CaAlH₅ [No. 14] by DFT (r2SCAN) => ∂E_g/∂p -35.0 meV/GPa, theoretical volumetric deformation potential of the energy gap 1.62 eV, theoretical change in the smallest direct energy gap per unit volumetric strain 0.29 eV, bulk modulus under hydrostatic loading 46.2 GPa
CeNi₄Si [No. 65] by DFT (r2SCAN) (remark: metallic, and in good metals electrons carry most of the heat) => Pugh's ductility index (B/G) 2.53, longitudinal speed of sound 5.59 km s⁻¹, transverse speed of sound 2.85 km s⁻¹, average speed of sound 3.19 km s⁻¹, Debye temperature θ_D 398 K, glass limit of κ_lat 1.1 W/m-K
NiRu₂Pt [No. 51] by DFT (r2SCAN) => Ni 3d partial density of states at the Fermi level per eV per Ni atom 0.99, Ru 4d partial density of states at the Fermi level per eV per Ru atom 1.00, Pt 5d partial density of states at the Fermi level per eV per Pt atom 0.57
MgMn₅O₉F [No. 1] by r²SCAN+U => magnesium electric field gradient (V_zz) -1.20 ×10²¹ V/m², Mg quadrupolar asymmetry parameter η_Q 0.51, magnitude of C_Q(Mg) 5.79 MHz, maximum magnesium nuclear quadrupole resonance (NQR) frequency 1.66 MHz, fluorine electric field gradient (V_zz) 5.19 ×10²¹ V/m², F quadrupolar asymmetry parameter η_Q 0.53
C₁₈H₁₈N₄NiO₆ [No. 2] by r²SCAN+rVV10 => distance to the convex hull 156 meV/atom, E_coh per atom 5.06 eV/atom, mass per unit volume 1.71 g/cm3
Cs₂CaTa₆Cl₁₈ [No. 148] by DFT (r2SCAN) => m_e* (∥ ab) 11 mₑ, m_e*[001] 16 mₑ
Y₂Pt₄Ga₃Ge [No. 115] by DFT (r2SCAN) => imaginary dielectric function ε_2 (interband only) at 0.5 eV 80, imaginary dielectric function ε_2 (interband only) at 0.75 eV 59, imaginary dielectric function ε_2 (interband only) at 1 eV 47, imaginary dielectric function ε_2 (interband only) at 1.25 eV 37, imaginary dielectric function ε_2 (interband only) at 1.5 eV 23, imaginary dielectric function ε_2 (interband only) at 2 eV 17
Tl₂HfSi₂O₇ [No. 11] by DFT (r2SCAN) => ⟨q_Bader⟩(Tl) 0.79 e, ⟨q_Bader⟩(Hf) 2.82 e, ⟨q_Bader⟩(Si) 3.32 e, ⟨q_Bader⟩(O) -1.58 e
K₂Mg₅Sn₃ [No. 139] by DFT (r2SCAN) => elastic constant C11 51.5 GPa, elastic constant C12 -0.1 GPa, elastic constant C13 22.4 GPa, elastic constant C33 31.8 GPa, elastic constant C44 11.8 GPa, elastic constant C66 12.8 GPa
Fr₂SnI₆ [No. 225] by r²SCAN+rVV10 => enthalpy of formation -1.06 eV/atom
C₁₆H₁₂N₂O₆Zn [No. 2] by r²SCAN+rVV10 => N 2p orbital occupancy per atom 3.6, DOS-weighted average of E − E_VBM over occupied N 2p states -4.43 eV, H 1s orbital occupancy per atom 0.6, DOS-weighted average of E − E_VBM over occupied H 1s states -6.00 eV, Zn 3d orbital occupancy per atom 10, DOS-weighted average of E − E_VBM over occupied Zn 3d states -4.10 eV
Sr₃Au₄Sn₇ [No. 12] by DFT (r2SCAN) => DOS(E_F) (with SOC) 0.36 per eV per atom
Mg2Rh4GaSi [P4/mmm] by DFT (r2SCAN) => theoretical band gap E_g 0.00 eV
SrZnAl [No. 12] by DFT (r2SCAN) => wavelength of the reflectance dip 440 nm, dip reflectance 53 %
ordered TaPtGa₀.₅Al₀.₅ [No. 6] by DFT (r2SCAN) => ⟨q_Bader⟩(Ta) 1.59 e, ⟨q_Bader⟩(Pt) -2.68 e, ⟨q_Bader⟩(Ga) 0.29 e, ⟨q_Bader⟩(Al) 1.89 e
Sc4As3Se [Cmmm] by DFT (r2SCAN) => volume-specific absorption cross-section σ_abs/V of a small sphere in H₂O (400–700 nm) 12 μm²/μm³, volume-specific absorption cross-section σ_abs/V of a small sphere in H₂O (700–1350 nm) 7.4 μm²/μm³